Relaxed structures from a DFT study of interstitial C near the interface of Al2O3 on 4H-SiC(0001)

They can include metastable forms and reference structures, such as a clean host or a free molecule. Learned potentials proposed many of the starting structures, and made any amorphous part.

A periodic cell (Al100C151H8O162Si150, charge +1, net moment 1 μB), relaxed in HSE06:
571
Lattice="10.6706 11.0892 0 -11.5242 11.0892 0 0.2194 0.2714 24.2736" pbc="T T T"
C -3.355 11.896 0.125
C -0.788 3.08 0.234
C 4.274 4.44 0.175
C 0.429 8.216 0.195
C -5.518 9.639 0.192
C 5.582 9.638 0.184
C 7.728 11.892 0.178
C -1.21 14.184 0.234
C -4.222 14.842 0.22
C 3.841 15.535 0.203
C -5.034 17.756 0.21
C 0 19.313 0.21
C 0.044 0.11 0.348
C -3.794 3.764 0.26
C 1.277 5.228 0.34
C -4.618 6.668 0.255
C -7.672 7.517 0.275
C 3.421 7.517 0.271
C -2.426 8.924 0.253
C -8.522 10.479 0.278
C 2.58 10.488 0.271
C -0.377 11.191 0.286
C -6.36 12.61 0.321
C 4.736 12.615 0.339
C -2.865 20.004 0.298
C 2.205 2.336 0.377
C -1.649 5.987 0.435
C 1.767 13.436 0.389
C 0.851 16.341 0.378
C -2.069 17.078 0.437
Si -2.504 2.531 0.825
Si -6.366 6.197 0.787
Si 4.736 6.195 0.757
Si 1.692 7.013 0.849
Si -4.209 8.413 0.808
Si 6.882 8.406 0.812
Si -5.046 11.363 0.813
Si 6.038 11.359 0.839
Si -2.928 13.618 0.8
Si -5.927 14.362 0.849
Si 0.449 1.853 0.916
Si -3.373 5.462 0.934
Si -7.184 9.213 0.907
Si 3.911 9.213 0.898
Si -10.233 9.907 0.906
Si 0.865 9.905 0.88
Si -2.103 10.689 0.856
Si 8.987 10.686 0.89
Si 0.017 12.937 0.899
Si 5.168 14.367 0.869
Si -3.799 16.545 0.904
Si 1.269 18.117 0.875
Si 2.626 4.057 0.996
Si -0.403 4.744 1.049
Si -1.19 7.709 0.984
Si -8.044 12.162 0.989
Si 3.049 12.169 0.993
Si 2.193 15.152 1.021
Si -1.616 18.796 1.006
Si -0.826 15.839 1.07
C -2.506 2.525 2.746
C -6.369 6.228 2.72
C 4.731 6.227 2.696
C -4.197 8.445 2.724
C 6.894 8.44 2.724
C -5.062 11.39 2.73
C 6.028 11.387 2.745
C -2.933 13.614 2.73
C 0.484 1.813 2.801
C 2.609 4.027 2.842
C -3.372 5.478 2.811
C 1.739 6.965 2.76
C -1.224 7.711 2.841
C -7.214 9.205 2.781
C 3.881 9.207 2.773
C -10.189 9.926 2.792
C 0.905 9.928 2.771
C -2.082 10.673 2.756
C 9.014 10.67 2.779
C -8.06 12.147 2.831
C 3.033 12.152 2.836
C 0.053 12.897 2.789
C -5.93 14.36 2.752
C 5.165 14.362 2.769
C -3.799 16.563 2.789
C 1.317 18.062 2.782
C -0.387 4.744 2.882
C 2.179 15.12 2.863
C -0.813 15.834 2.897
C -1.646 18.797 2.857
Si -1.236 1.307 3.41
Si -2.106 4.239 3.442
Si -5.087 4.999 3.403
Si 3.039 5.761 3.403
Si -2.943 7.21 3.416
Si 5.174 7.948 3.356
Si -5.917 7.95 3.367
Si -8.915 8.692 3.421
Si 2.176 8.69 3.399
Si -0.806 9.444 3.415
Si -3.787 10.166 3.381
Si 7.306 10.163 3.388
Si -6.759 10.911 3.415
Si 4.329 10.911 3.419
Si -9.775 11.65 3.427
Si 1.318 11.648 3.421
Si -1.665 12.394 3.399
Si -4.64 13.119 3.367
Si 6.455 13.12 3.379
Si -7.62 13.88 3.432
Si 3.475 13.881 3.446
Si -2.536 15.326 3.436
Si -5.513 16.087 3.384
Si 2.613 16.853 3.428
Si -3.371 18.293 3.41
Si -1.231 20.531 3.431
Si 0.904 3.519 3.466
Si 0.051 6.481 3.454
Si 0.475 14.602 3.473
Si -0.37 17.57 3.471
C -1.234 1.301 5.305
C 0.907 3.512 5.337
C -2.096 4.245 5.325
C -5.083 4.995 5.299
C 3.038 5.741 5.296
C 0.05 6.47 5.33
C -2.945 7.21 5.306
C -5.924 7.946 5.277
C 5.169 7.945 5.263
C -8.911 8.684 5.312
C 2.179 8.683 5.292
C -0.805 9.437 5.303
C -3.792 10.161 5.281
C 7.303 10.16 5.282
C -6.775 10.904 5.301
C 4.317 10.904 5.301
C -9.77 11.642 5.311
C 1.325 11.641 5.308
C -1.66 12.389 5.298
C -4.647 13.117 5.275
C 6.448 13.119 5.283
C -7.628 13.865 5.313
C 3.468 13.866 5.327
C 0.48 14.597 5.346
C -2.522 15.333 5.321
C -5.509 16.084 5.281
C 2.613 16.831 5.32
C -0.372 17.56 5.345
C -3.371 18.297 5.299
C -1.23 20.525 5.314
Si 0.476 1.784 5.935
Si 2.616 4.012 5.931
Si -0.383 4.743 5.944
Si -3.375 5.485 5.93
Si -6.351 6.229 5.934
Si 4.744 6.226 5.911
Si 1.756 6.961 5.932
Si -1.236 7.709 5.927
Si -4.224 8.441 5.923
Si 6.871 8.438 5.908
Si -7.2 9.177 5.925
Si 3.888 9.174 5.91
Si 0.902 9.913 5.925
Si -2.09 10.662 5.918
Si 9.005 10.662 5.919
Si -5.068 11.392 5.912
Si 6.024 11.393 5.911
Si -8.059 12.136 5.922
Si 3.035 12.135 5.927
Si 0.048 12.869 5.94
Si -2.95 13.609 5.926
Si 8.146 13.611 5.931
Si -5.916 14.358 5.913
Si 5.179 14.358 5.927
Si 2.189 15.1 5.949
Si -3.801 16.573 5.921
Si -1.664 18.796 5.929
Si 0.479 21.003 5.933
Si -0.81 15.83 5.951
Si 1.334 18.052 5.955
C 0.479 1.777 7.815
C 2.616 4.002 7.815
C -0.383 4.735 7.824
C -3.366 5.484 7.812
C 4.744 6.219 7.797
C 1.753 6.945 7.813
C -1.235 7.704 7.804
C -4.228 8.435 7.812
C 6.867 8.435 7.792
C -7.206 9.174 7.82
C 3.88 9.17 7.801
C 0.905 9.9 7.809
C -2.091 10.657 7.803
C 9.003 10.657 7.801
C -5.077 11.384 7.798
C 6.015 11.385 7.794
C -8.06 12.132 7.804
C 3.036 12.132 7.809
C 0.055 12.862 7.823
C -2.953 13.607 7.814
C 8.141 13.608 7.819
C -5.913 14.357 7.799
C 5.182 14.357 7.815
C 2.189 15.091 7.836
C -0.808 15.826 7.833
C -3.792 16.575 7.803
C 4.321 17.311 7.825
C 1.33 18.037 7.84
C -1.665 18.794 7.805
C 0.481 20.99 7.815
Si -0.817 3.002 8.431
Si -1.662 5.984 8.442
Si 3.457 7.44 8.429
Si 0.472 8.172 8.444
Si -2.521 8.929 8.438
Si 8.571 8.929 8.428
Si 5.587 9.658 8.431
Si -8.487 10.411 8.443
Si 2.604 10.41 8.44
Si -0.375 11.127 8.431
Si -3.382 11.877 8.434
Si 7.71 11.877 8.43
Si -6.347 12.628 8.415
Si 4.747 12.627 8.424
Si -9.332 13.365 8.438
Si -1.24 14.089 8.432
Si -4.214 14.864 8.448
Si -7.198 15.582 8.43
Si -2.089 17.076 8.445
Si -5.074 17.8 8.433
Si -0.802 22.222 8.418
Si 1.328 5.221 8.45
Si -4.639 6.707 8.463
Si -5.499 9.663 8.462
Si 1.767 13.362 8.453
Si 6.881 14.864 8.463
Si 3.902 15.582 8.454
Si 0.902 16.309 8.472
Si 3.038 18.539 8.459
Si 0.039 19.263 8.451
C -0.83 2.982 10.309
C -1.645 5.993 10.313
C 3.443 7.422 10.317
C 0.481 8.151 10.34
C -2.525 8.931 10.315
C 8.559 8.934 10.311
C 5.565 9.644 10.324
C -8.49 10.42 10.346
C 2.6 10.416 10.343
C -0.369 11.108 10.313
C -3.4 11.869 10.33
C 7.688 11.864 10.326
C -6.349 12.637 10.284
C 4.75 12.631 10.297
C -9.328 13.366 10.348
C -1.249 14.071 10.309
C -7.198 15.57 10.325
C -2.077 17.091 10.322
C -5.074 17.797 10.312
C 0.04 19.246 10.35
C -0.799 22.204 10.294
C 1.327 5.195 10.354
C -4.631 6.695 10.351
C -5.508 9.655 10.374
C 1.777 13.359 10.366
C -4.205 14.883 10.365
C 6.892 14.877 10.383
C 3.907 15.567 10.352
C 0.899 16.285 10.385
C 3.027 18.53 10.354
Si 0.471 1.758 10.88
Si 2.625 3.998 10.94
Si -0.408 4.721 10.932
Si 4.753 6.215 10.921
Si 3.856 9.137 10.905
Si -7.22 9.165 10.95
Si 0.902 9.868 10.947
Si -2.096 10.647 10.902
Si 8.999 10.654 10.871
Si 5.972 11.361 10.946
Si -8.037 12.15 10.939
Si 0.048 12.841 10.893
Si -2.962 13.591 10.884
Si 8.128 13.585 10.893
Si -5.906 14.349 10.914
Si 5.198 14.336 10.949
Si -0.848 15.807 10.943
Si 4.335 17.303 10.95
Si 0.475 20.971 10.922
Si -3.308 5.529 11.04
Si 1.75 6.905 10.956
Si -1.242 7.712 10.952
Si -4.219 8.413 11.002
Si 6.846 8.427 10.958
Si -5.113 11.391 10.964
Si 3.068 12.139 10.954
Si 2.207 15.08 10.965
Si -3.765 16.635 11.002
Si 1.322 18.007 10.964
Si -1.687 18.812 10.966
H 0.486 1.696 12.357
H 4.728 6.2 12.411
H 0.069 12.792 12.367
H 4.297 17.281 12.443
O -0.505 4.666 12.515
O -2.008 10.708 12.535
O 9.114 10.733 12.511
O -3.059 13.527 12.548
O -1.004 15.732 12.523
O 2.781 4.008 12.623
O 1.852 6.844 12.621
O -1.346 7.87 12.606
O -4.174 8.262 12.598
O 6.853 8.338 12.572
O 3.713 9.178 12.55
O -7.346 9.269 12.602
O 0.883 9.655 12.593
O 5.764 11.334 12.576
O -5.32 11.488 12.603
O -7.894 12.238 12.614
O 3.241 12.195 12.637
O 8.034 13.515 12.557
O 5.199 14.211 12.623
O -5.916 14.264 12.586
O 2.385 15.075 12.644
O -3.623 16.854 12.622
O 1.406 17.976 12.623
O -1.846 19.019 12.647
O 0.436 20.777 12.568
O -3.075 5.668 12.677
Al 4.232 10.716 13.4
Al -6.834 10.859 13.466
Al -7.513 13.971 13.549
Al -3.487 18.482 13.464
Al -1.739 4.127 13.641
Al -2.97 7.411 13.559
Al 3.616 13.903 13.607
Al 1.609 19.579 13.629
Al -1.315 20.579 13.6
Al 2.019 8.443 13.656
Al -0.889 9.375 13.689
Al 9.186 12.176 13.69
Al -4.611 13.379 13.69
Al -2.133 15.058 13.672
Al -1.921 12.058 13.755
Al 6.513 13.395 13.802
Al 2.567 5.405 13.927
Al 2.191 16.468 13.93
O -0.753 2.642 14.114
O -1.151 13.624 14.139
O -0.57 11.061 14.402
O 10.517 11.131 14.377
O 2.736 10.106 14.549
O 7.564 11.988 14.507
O -3.776 14.82 14.542
O -3.323 3.725 14.613
O -2.375 8.882 14.613
O 8.408 9.139 14.568
O -8.375 10.164 14.566
O -3.535 12.082 14.582
O -6.401 12.97 14.605
O 3.945 4.365 14.723
O 2.912 7.056 14.728
O 4.822 12.976 14.701
O 3.545 15.419 14.747
O 2.519 18.145 14.689
O 0.023 19.81 14.702
O 0.494 8.666 14.763
Al 1.152 11.046 14.821
O 1.655 12.761 14.809
O 5.239 10.14 14.852
Al 7.038 10.357 14.88
Al -9.961 11.116 14.855
O -9.474 12.823 14.852
O 0.879 15.607 14.934
Al 0.707 2.828 15.039
O 1.276 4.56 14.978
Al 0.329 13.863 15.04
O -1.313 5.214 15.058
O -5.895 10.407 15.08
O -1.724 16.203 15.06
O -3.449 6.795 15.244
O -3.773 17.914 15.195
Al -3.12 5.112 15.729
Al -3.533 16.18 15.67
Al -4.39 11.153 15.757
Al -0.244 16.546 15.942
Al 0.143 5.477 16.009
Al 3.92 9.533 15.958
Al -7.217 9.591 16.008
Al -2.916 8.366 16.221
Al -6.75 12.472 16.244
Al -3.388 19.425 16.23
Al 4.512 12.453 16.335
Al 4.039 15.448 16.433
Al -7.06 15.473 16.405
Al 2.49 18.222 16.447
Al 2.889 7.134 16.49
Al 0.058 19.661 16.492
O -0.175 2.368 16.602
Al 0.428 8.591 16.598
O 7.224 9.931 16.636
O 0.668 10.642 16.566
O -10.422 10.713 16.583
O -0.488 13.453 16.633
O 0.627 17.937 16.561
O 1.02 6.843 16.685
O -5.27 15.456 16.717
O -6.527 7.991 16.826
O 4.595 7.982 16.834
O -8.738 8.867 16.753
O 2.372 8.854 16.79
O 5.82 15.448 16.792
O -3.707 10.003 16.891
O 3.642 11.045 16.913
O -5.09 12.466 16.859
O -7.549 11.089 16.979
O -1.741 19.438 16.958
O -1.353 8.45 17.137
O -7.434 13.857 17.139
O 6.035 12.455 17.236
O 3.677 13.829 17.153
O -2.19 5.038 17.32
O 3.281 5.508 17.267
O -2.675 16.083 17.291
O 2.855 16.601 17.263
Al -0.123 11.976 17.524
Al 0.323 1.008 17.607
O -0.092 15.809 17.615
O 0.338 4.647 17.68
O -3.78 7.439 17.721
Al -4.639 14.035 17.669
Al -1.454 14.618 17.719
O -4.171 18.554 17.736
Al -1.061 3.512 17.759
Al -9.087 10.444 17.777
Al 2.051 10.43 17.764
Al 6.378 14.125 17.878
O -2.961 13.674 18.04
Al 6.751 10.98 18.086
Al -5.44 7.791 18.223
Al 5.703 7.926 18.221
O 9.896 10.763 18.235
O 1.492 12.143 18.3
O 8.069 13.839 18.335
Al -2.938 17.437 18.346
Al 1.886 5.179 18.403
Al -2.445 6.453 18.367
O -9.58 12.177 18.358
Al 1.448 16.278 18.394
O -1.378 11.228 18.528
O 0.246 19.99 18.539
O 0.618 9.047 18.597
Al -8.186 13.224 18.601
Al 2.824 13.238 18.584
Al -3.952 10.321 18.673
Al -1.494 19.905 18.704
O 5.634 9.693 18.797
O -5.524 9.493 18.89
C 8.718 10.841 18.885
Al -1.165 9.056 18.955
O -0.378 2.269 19.118
O 2.382 3.548 19.199
O -0.895 13.739 19.243
O 1.905 14.661 19.188
O -8.388 9.986 19.299
O 2.789 9.958 19.267
O -5.356 14.561 19.338
O -1.741 18.26 19.337
O -1.268 7.232 19.413
Al -2.338 12.542 19.379
O 5.409 6.541 19.525
O 8.499 9.6 19.467
O -4.123 11.914 19.535
O -6.886 12.265 19.475
O 4.048 12.335 19.549
O 5.625 14.669 19.459
O -5.717 6.517 19.558
O -2.869 9.328 19.602
O 1.712 6.427 19.676
Al -6.78 10.446 19.683
Al 4.348 10.544 19.693
Al 8.416 12.659 19.658
O 1.293 17.527 19.686
O -2.956 5.513 19.784
Al 1.819 8.449 19.819
O 6.634 12.139 19.752
O -3.401 16.553 19.784
Al 1.429 19.483 19.813
Al -4.622 5.197 20.021
Al -5.078 16.221 19.952
Al 1.014 2.8 20.078
Al 0.556 13.975 20.145
Al -5.574 13.14 20.44
Al 5.383 13.228 20.541
O 3.382 8.131 20.627
O -7.634 8.173 20.576
Al -1.654 6.314 20.936
Al -2.111 17.395 20.918
O -0.87 9.702 20.973
O 1.081 12.489 21.03
O 0.614 4.155 21.134
Al -6.647 6.926 21.122
Al 4.435 6.906 21.078
O -10.004 12.47 21.066
O -1.246 20.908 21.148
O -1.894 12.251 21.191
O 0.23 15.314 21.213
O 9.143 12.394 21.332
Al 1.496 5.8 21.402
Al -2.569 9.22 21.407
O 4.517 10.333 21.446
Al 1.065 16.941 21.439
O 1.387 9.146 21.498
Al 8.6 9.291 21.476
O -6.586 10.357 21.451
Al -0.359 11.362 21.495
O 0.992 20.08 21.498
O 3.43 5.466 21.593
Al 10.703 11.482 21.595
O -7.101 13.646 21.6
O 2.985 16.601 21.634
O -3.269 18.593 21.577
O -0.052 6.865 21.723
O -2.798 7.432 21.714
O 3.951 13.691 21.672
O -0.543 17.968 21.705
O -4.642 5.227 21.84
O -4.306 13.458 21.782
O -5.078 16.281 21.784
O -5.34 7.93 21.888
O 5.726 7.916 21.867
O 6.741 13.523 21.892
O -1.852 4.728 22.039
Al -8.052 9.326 22.047
Al 3.04 9.343 22.048
O -3.822 10.395 21.96
O 7.293 10.411 21.95
O -2.297 15.844 22.041
Al -8.526 12.531 22.146
Al 2.515 12.562 22.155
Al -3.25 12.06 22.38
Al 0.005 8.558 22.505
Al -5.332 9.642 22.502
Al 5.773 9.63 22.486
Al 7.756 12.104 22.476
Al -3.881 15.077 22.53
Al -4.611 17.933 22.546
Al -0.424 19.665 22.52
Al -3.447 4.028 22.582
Al -4.184 6.848 22.609
Al -7.584 15.156 22.62
Al -0.266 4.194 22.732
Al 3.472 15.193 22.661
Al -0.701 15.351 22.762
O -8.352 10.949 23.047
O 2.764 10.988 23.046
O -7.554 8.038 23.128
O 3.518 8.053 23.135
O -1.737 9.182 23.13
O -0.019 11.489 23.146
O 2.616 2.814 23.194
O 1.222 5.232 23.195
O -11.103 11.541 23.219
O 2.131 13.94 23.206
O 0.777 16.407 23.237
O -2.197 20.203 23.182
H -6.162 12.874 23.5
H 4.931 12.883 23.521
H -1.385 6.297 23.621
H -1.783 17.406 23.624
